When the NO⁻ + Co(CO)2 fragmentation channel of gas-phase Co(CO)2(NO)⁻ is calculated with ωB97M-V//ωB97X-D3(BJ) (remark: not checked against measurements; the double hybrid and the other functionals disagree; spin-contaminated), the dissociation energy at 0 K is 2.96 eV.

When the ligand transfer F* + NbCl5 → Cl* + NbFCl4, which hands Cl to a top Ga atom (originally bonded to 3 F and 2 O) on fluorinated β-Ga2O3(010), with 11.6 F per nm² (1.37 nm² cell) is calculated with ωB97M-V//r²SCAN+rVV10 (remark: not checked against measurements; the ligand ends on another atom; the surface is metastable, as it has a lower form), the overall reaction energy, separated reactants to separated products is -0.65 eV and the energy of the desorbed gaseous product relative to its adsorbed state is 1.00 eV.

When Fe substituting for Pt in free-standing monolayer 1T-PtSe2 is calculated with HSE06 (remark: may be a broken-symmetry spin state; such sites, shapes and spins missed their lab check), the μ_spin, net, at charge 0 is 2 Bohr magnetons.

When an O atom (bonded to 1 Ga and 2 Zn; to 1 In, 1 Ga and 1 Zn without the defect; 2.22 Å from the defect) at an O vacancy (charge 0; the missing O was bonded to 1 In, 1 Ga and 2 Zn; nearest metals Ga at 1.5 Å, In at 2.0 Å, Zn at 2.1 Å, Zn at 2.8 Å and Zn at 2.9 Å) in a-InGaZnO (In:Ga:Zn = 5:1:6) is calculated with LAK on r²SCAN geometries (remark: such values missed their lab check; a learned potential made the glass), the NQCC C_Q for ¹⁷O is 4.14 MHz.

When a substitutional chromium impurity at the lead site in tetragonal lead titanate (space group P4mm) is calculated with DD-RSH-CAM (remark: this method missed its lab check on levels), the ZPL position for electron capture by a center of charge +1 is 2.53 eV, the lattice relaxation energy for electron capture by the +1 charge state is 2.28 eV, the average phonon energy for electron capture in charge state +1 is 56 meV and the classical electron capture barrier for charge state +1 is 0.01 eV.

When the gas-phase reaction InMe2Et → InHMe2 + C2H4 is calculated with transition-state theory on ωB97M-V//PBE0-D3(BJ) (remark: not checked against measurements), the base-10 logarithm of the high-pressure limiting rate constant (in s⁻¹) at 200 °C is -5.4, the base-10 logarithm of the high-pressure limiting rate constant (in s⁻¹) at 300 °C is -2.3 and the base-10 logarithm of the high-pressure limiting rate constant (in s⁻¹) at 400 °C is -0.2.

We ran r²SCAN+rVV10 on ZB GaN:Zn,O (2.08% of cations replaced by Zn, 2.08% of anions by O) (unstressed, disorder represented by a single Ga47ZnN47O quasirandom cell) and found that its Q_Bader(Ga), mean is 1.66 e, its Q_Bader(Zn), mean is 1.12 e, its Q_Bader(N), mean is -1.65 e and its Q_Bader(O), mean is -1.33 e.

We ran r²SCAN+rVV10 on an inhibitor layer of butanethiol (bound by BuSH + OH* → C4H9S* + H2O) on amorphous MoO3 with 4.1 OH/nm² (model of the native oxide on Mo) (1.46 nm² periodic slab model) (remark: this method missed its lab check on layers' densities and losses; one patch of a glass that a learned potential made; this layer may not form) and found that its ΔE_rxn per added molecule, 0 → 0.7 nm⁻² is -0.06 eV, its ΔE_rxn per added molecule, 0.7 → 1.4 nm⁻² is -0.30 eV, its ΔE_rxn per added molecule, 1.4 → 2 nm⁻² is -0.06 eV, its ΔE_rxn per added molecule, 2 → 2.7 nm⁻² is 0.17 eV and its ΔE_rxn per added molecule, 2.7 → 3.4 nm⁻² is -0.60 eV.

We ran HSE06 + one-dimensional multiphonon theory on a substitutional nitrogen impurity at the oxygen site in IGZO (InGaZnO4) (space group P2/m) (with an ordered cation distribution, O site with local environment 2 Ga + 2 Zn, mean neighbour distance 1.99 Å, net spin moment 2 μB when the charge is +1 and 1 μB when it is 0, in a metastable geometry when it is 0) (remark: one charge is never the lowest (negative U); other routes probably dominate; depends on where the coupling is taken; such values missed their lab check badly, and real capture can be far faster) and found that its direct multiphonon electron capture cross-section at 300 K, charge state +1 is 3.8e-22 cm², its direct multiphonon electron capture cross-section at 150 K, charge state +1 is 4.2e-23 cm², its direct multiphonon electron capture cross-section at 450 K, charge state +1 is 2.9e-21 cm², its electron capture coefficient Cn at 300 K by direct multiphonon capture, initial charge state +1 is 8.8e-15 cm³/s and its thermal activation energy of σn near 300 K, electron capture at q = +1 is 0.12 eV.

We ran PBEsol ΔSCF on r²SCAN+rVV10 geometries on a C atom (in C13H17HfO; bonded to 3 H and C; C-C 1.50 Å) of the adsorbed product of the step O-H* + Hf(MeCp)2Me(OMe) → O-Hf(MeCp)2(OMe)* + CH4 on hydroxylated α-Al2O3(0001), with 15.3 bridging OH per nm² (coverage 0.73 per nm²) (remark: its lab check passed, but had no case like this; the product may have lower forms) and found that its C 1s XPS peak position on a binding-energy scale zeroed at the adsorbate-free surface's vacuum level and calibrated with one measured line is 289.23 eV.

We ran rev-vdW-DF2 on CoH(PF3)2* → CoH(PF3)* + PF3* on Si-terminated CoSi2(111) (remark: this method puts whole depositions too far uphill) and found that its reaction energy relative to isolated adsorbed species, without coadsorbate interactions is -0.86 eV.

When a substitutional tantalum impurity at the titanium site in rutile titanium dioxide is calculated with r²SCAN with HSE06 band edges (remark: a further charge may be stable; this method missed its lab check), the highest stable defect charge state is 1 e and the minimum stable charge state is 0.00 e.

When gaseous Si(OH)3 (name: trihydroxosilicon) is calculated with ωB97M-V//ωB97X-D3(BJ), the Si 3p component of the MO hosting the attached electron after geometry relaxation of the anion is 35 %, the Si 3s component of the MO hosting the attached electron after geometry relaxation of the anion is 32 %, the O 2p component of the MO hosting the attached electron after geometry relaxation of the anion is 19 %, the H 1s component of the MO hosting the attached electron after geometry relaxation of the anion is 6 %, the weight of the relaxed anion's excess-electron orbital outside the span of the occupied free-atom shells is 6 % and the root-mean-square orbital radius r_rms of the excess electron (relaxed anion) is 1.8 Å.

We ran transition-state theory on r²SCAN+rVV10 on bis(cyclopentadienyl)dimethylhafnium adsorbed on a full inhibitor layer of trimethoxy(propyl)silane (bound by Si(nPr)(OMe)3 → SiC5H13O2* + CH2O* + ½ H2; 2.0 per nm²) on clean W(110) (1.48 nm² periodic slab model) (remark: not checked against measurements; with estimated vibrations) and found that its Arrhenius desorption activation energy of the intact molecule at 250 °C is 0.70 eV, its log10 of the frequency factor for molecular desorption in s⁻¹ at 250 °C is 17.8, its log10 of the molecular desorption rate constant in s⁻¹ at 150 °C is 9.5, its log10 of the molecular desorption rate constant in s⁻¹ at 250 °C is 11.1 and its log10 of the molecular desorption rate constant in s⁻¹ at 350 °C is 12.1.

When the gas-phase dissociative ionization e⁻ + GaH2(OEt) → GaH(OEt) + H⁺ + 2 e⁻ is calculated with ωB97M-V//ωB97X-D3(BJ) (remark: not checked against measurements), the 0 K thermochemical limit for the reaction is 16.81 eV.

We ran r²SCAN ΔSCF on r²SCAN+rVV10 geometries on a surface Mo atom (bonded to O and 10 Mo, and to C and In of the adsorbate; 1.1 Å below the adsorbate-free surface's top heavy atom) beside reacted InMe3 (split into CH3In (on Mo) and 2 × CH3 (on Mo)) on O(2×1)/Mo(110) with threefold-hollow adsorption at θ_O = 0.5 (areal coverage of 0.89 per square nanometer) (remark: its lab check passed, but had no case like this; other products may be lower) and found that its Mo 3d5/2 binding energy (referenced to the Fermi level, calibrated to one measured line) is 228.08 eV, its EB(Mo 3d5/2) − EB(substrate Mo 3d5/2) is 0.19 eV, its initial-state contribution to the substrate-referenced molybdenum 3d5/2 binding-energy shift is 0.27 eV and its relaxation contribution to the Mo 3d5/2 chemical shift with respect to the substrate peak is -0.08 eV.

We ran detailed balance with unit sticking on optB88-vdW//rev-vdW-DF2 on Al(CH3CH(CH2)CH3)F2 adspecies on the Al-terminated (110) surface of Al3Ti (remark: the same calculation in rev-vdW-DF2 missed its lab check on binding energies) and found that its common logarithm of the desorption rate coefficient k_des in s⁻¹ at 200 °C is -3.2, its common logarithm of the desorption rate coefficient k_des in s⁻¹ at 300 °C is 0.5 and its common logarithm of the desorption rate coefficient k_des in s⁻¹ at 400 °C is 3.1.

When a surface O atom (bonded to 2 Si, and to Ta of the adsorbate; 0.9 Å below the adsorbate-free surface's top heavy atom) beside intact adsorbed TaCl5 on amorphous SiO2 with 4.1 Si-CH3 per nm² (coverage 0.69 per nm²) is calculated with r²SCAN+rVV10 (remark: one small patch, and a learned potential made the glass), the shortest O–Si bond length is 1.66 Å, the maximum O–Si bond length is 1.71 Å and the length of the O-Ta bond to the adsorbed species is 2.50 Å.

We ran transition-state theory with Eckart tunneling on ωB97M-V//ωB97X-D3(BJ) on the gas-phase abstraction Rh(MeCp)(chd) + H → Rh(cyclo[C(CH2)CHCHCHCH])(chd) + H2 (chd: 1,3-cyclohexadiene) (remark: not checked against measurements) and found that its log10 of the ratio of reaction rate to collision rate at 100 °C in the high-pressure limit is -6.4, its log10 of the ratio of reaction rate to collision rate at 200 °C in the high-pressure limit is -5.7, its log10 of the ratio of reaction rate to collision rate at 300 °C in the high-pressure limit is -5.2 and its log10 of the ratio of reaction rate to collision rate at 400 °C in the high-pressure limit is -4.9.

When a Ga dangling bond with two As and one O back-bond near the Al2O3/Ga-terminated GaAs(001) interface (0.8 Å into the GaAs from interface 1, the upper cation-terminated (001) face of GaAs against Al2O3, total charge 0, reaction: Ga-H → bare Ga + H in a nearby bond) is calculated with r²SCAN + harmonic transition-state theory (remark: one path at one site in one model; the bonds that change differ from those named; a higher saddle may be missing; only H's modes are counted; no tunnelling; not checked against measurements), the ratio of forward rate constants for H and D, kf(H)/kf(D), at 125 °C is 1.4, the ratio of forward rate constants for H and D, kf(H)/kf(D), at 400 °C is 1.4, the deuterium kinetic isotope effect (kH/kD) for the backward reaction at 125 °C is 1.5 and the deuterium kinetic isotope effect (kH/kD) for the backward reaction at 400 °C is 1.4.

When gaseous SiH2F(NsBu2) (name: (di-sec-butylamino)fluorosilane) is calculated with PBE0-D3(BJ)//ωB97X-D3(BJ) (remark: not checked against measurements), the vertical ionization potential is 8.26 eV and the adiabatic ionization potential is 7.79 eV.

We ran PBEsol + Landauer transport on interstitial C at the (8 -9 1 5)/(4 -3 -1 -15) asymmetric grain boundary (86°) of hcp Ru (position 62 in the MLIP stability order of 84 sites (most stable = 1), coverage of 0.97 solute atoms per nm²) (remark: the same calculation in r2SCAN missed its lab check on pure metals' clean boundaries) and found that its change in specific resistance relative to the clean grain boundary is 0.028 fΩ m², its resistance–area product (RA) is 0.844 fΩ m², its mean electron reflectivity seen from the (8 -9 1 5) grain is 55.0 %, its mean electron reflectivity seen from the (4 -3 -1 -15) grain is 60.8 % and its areal Landauer conductance is 0.6867 ×10¹⁵ S/m².

We ran harmonic transition-state theory on rev-vdW-DF2 on CH2OH(a) → HCHO(a) + H(a) on the Al-terminated (110) face of Al3Ta (remark: this method missed its lab check on barriers; a lower minimum than the products' lies just after the saddle) and found that its common logarithm of the rate constant of the back reaction in s⁻¹ per site, at 300 °C and unit coverages is 8.2.

We ran scalar-relativistic PBE0 on an isolated pair of neutral Cu and Cs atoms (lowest electronic state found, relative to the separate atoms) (remark: not checked against measurements) and found that its interaction energy at a separation of 2.4 Å is -0.780 eV.